When In3AgY2 in Fmmm is calculated with DFT (r2SCAN), the formation energy is -0.54 eV per atom.